Simulation summary

ωB97M-V//ωB97X-D3(BJ) gives the CHF₂CF₂OCHCF₃⁺ + H + 2e⁻ channel in electron ionization of gaseous CF₃CH₂OCF₂CHF₂ (parent molecule: 1,1,2,2-tetrafluoroethyl 2,2,2-trifluoroethyl ether) a thermochemical threshold Eth(0 K) of 12.54 eV.
B2GP-PLYP-D3(BJ)//ωB97X-D3(BJ) predicts that the gas-phase ion-pair formation e⁻ + Mo(iPrCp)2H2 → Mo(iPrCp)H2⁺ (rearranged) + iPrCp⁻ + e⁻ (remark: not checked against measurements) has a thermochemical threshold Eth(0 K) of 10.05 eV.
PBE0-D3(BJ)//ωB97X-D3(BJ) predicts that the dissociation of an isolated InClI₂ molecule into InI₂ and Cl⁻ upon capture of a free electron (remark: not checked against measurements) has a thermochemical threshold Eth(0 K) of 0.01 eV.
ωB97M-V//ωB97X-D3(BJ) predicts that the gas-phase dissociative ionization e⁻ + GaMe2(OCH2CF3) → GaMe(OCH2CF3) + CH3⁺ + 2 e⁻ (remark: not checked against measurements) has a thermochemical threshold Eth(0 K) of 12.98 eV.
ωB97M-V//ωB97X-D3(BJ) predicts that the electron-induced loss of a singly charged chlorine cation from gas-phase GeCl₃Br leaving neutral GeCl₂Br and 2 free electrons (remark: not checked against measurements) has a thermochemical threshold Eth(0 K) of 16.71 eV.
CCSD(T)//ωB97X-D3(BJ) predicts that the gas-phase dissociative electron attachment e⁻ + TaEtCl2 → TaCl2 + C2H5⁻ (remark: not checked against measurements; a ground state's spin is unsure) has a thermochemical threshold Eth(0 K) of 3.04 eV.
ωB97M-V//ωB97X-D3(BJ) gives the gas-phase ion-pair formation e⁻ + GaBr3(py) → GaBr3⁻ + pyridine⁺ + e⁻ (py: pyridine) (remark: not checked against measurements) a thermochemical threshold Eth(0 K) of 8.49 eV.
PBE0-D3(BJ)//ωB97X-D3(BJ) gives the gas-phase dissociative ionization e⁻ + SnCl4(PMe3) → SnCl3(PMe3)⁺ + Cl + 2 e⁻ (remark: not checked against measurements) a thermochemical threshold Eth(0 K) of 9.56 eV.
CCSD(T)//ωB97X-D3(BJ) gives the gas-phase dissociative ionization e⁻ + SiFClI2 → SiClI2 + F⁺ + 2 e⁻ (remark: not checked against measurements) a thermochemical threshold Eth(0 K) of 23.66 eV.
r2SCAN-D4//ωB97X-D3(BJ) predicts that the gas-phase dissociative electron attachment e⁻ + Bi(OtBu)3 → Bi(OtBu)2 + OtBu⁻ (remark: not checked against measurements) has a thermochemical threshold Eth(0 K) of 0.99 eV.
PBE0-D3(BJ)//ωB97X-D3(BJ) predicts that the gas-phase dissociative ionization e⁻ + SiH(NHtBu) → Si(NHtBu)⁺ + H + 2 e⁻ (remark: not checked against measurements) has a thermochemical threshold Eth(0 K) of 9.36 eV.
PBE0-D3(BJ)//ωB97X-D3(BJ) gives the NH⁺ + C + 2e⁻ channel in electron ionization of gaseous HNC (parent molecule: hydrogen isocyanide) (remark: a ground state's spin is unsure) a thermochemical threshold Eth(0 K) of 22.67 eV.
r2SCAN-D4//ωB97X-D3(BJ) gives ion-pair production in the gas phase (e + IrI₃ → IrI₂⁺ + I⁻ + e) (remark: not checked against measurements; a ground state's spin is unsure) a thermochemical threshold Eth(0 K) of 7.40 eV.
CCSD(T)//ωB97X-D3(BJ) gives dissociative attachment of a free electron to an isolated CoCl molecule to form Co⁻ and Cl (remark: not checked against measurements; spin-contaminated) a thermochemical threshold Eth(0 K) of 2.88 eV.
r2SCAN-D4//ωB97X-D3(BJ) gives the gas-phase dissociative ionization e⁻ + MeNHNH2 → CH3NHNH⁺ + H + 2 e⁻ (parent molecule: methylhydrazine) a thermochemical threshold Eth(0 K) of 10.33 eV.
CCSD(T)//ωB97X-D3(BJ) predicts that the gas-phase dissociative electron attachment e⁻ + Mg(OH)(OiPr) → Mg(OH)⁻ + OiPr (remark: not checked against measurements) has a thermochemical threshold Eth(0 K) of 3.09 eV.